First-principles data

Task: estimate the RPBE//rev-vdW-DF2 result for CH3NCH2 adsorbed on Mo(111) (remark: the same calculation in rev-vdW-DF2 missed its lab check on binding energies).
Answer: adsorption free energy in the harmonic approximation at 200 °C and 10 Pa -0.01 eV, adsorption free energy in the harmonic approximation at 300 °C and 10 Pa 0.26 eV and adsorption free energy in the harmonic approximation at 400 °C and 10 Pa 0.52 eV

Q: What does rev-vdW-DF2 give for Al(Me-amd)(CH3)2 adsorbed on Ru(10-15) (Me-amd: N,N'-dimethylacetamidinate) (remark: this method missed its lab check on binding energies; some starts fell apart, so it may be short-lived)?
A: The adsorption free energy in the harmonic approximation at 200 °C and 10 Pa is -1.37 eV, the adsorption free energy in the harmonic approximation at 300 °C and 10 Pa is -1.02 eV and the adsorption free energy in the harmonic approximation at 400 °C and 10 Pa is -0.67 eV.

Task: estimate the optB88-vdW//rev-vdW-DF2 result for SiO adsorbed on Si-terminated tetragonal MoSi2(112) (remark: the same calculation in rev-vdW-DF2 missed its lab check on binding energies; the surface itself rearranges).
Answer: adsorption free energy in the harmonic approximation at 200 °C and 10 Pa -1.10 eV, adsorption free energy in the harmonic approximation at 300 °C and 10 Pa -0.86 eV and adsorption free energy in the harmonic approximation at 400 °C and 10 Pa -0.61 eV

Task: estimate the RPBE//rev-vdW-DF2 result for cyclo[C(CO)CHCHCHCH] adsorbed on Rh(211) (remark: the same calculation in rev-vdW-DF2 missed its lab check on binding energies).
Answer: adsorption free energy in the harmonic approximation at 200 °C and 10 Pa -0.54 eV, adsorption free energy in the harmonic approximation at 300 °C and 10 Pa -0.23 eV and adsorption free energy in the harmonic approximation at 400 °C and 10 Pa 0.08 eV

Q: What does optB88-vdW//rev-vdW-DF2 give for CO2 adsorbed on the Ir (211) facet (remark: the same calculation in rev-vdW-DF2 missed its lab check on binding energies)?
A: The adsorption free energy in the harmonic approximation at 200 °C and 10 Pa is 0.49 eV, the adsorption free energy in the harmonic approximation at 300 °C and 10 Pa is 0.72 eV and the adsorption free energy in the harmonic approximation at 400 °C and 10 Pa is 0.94 eV.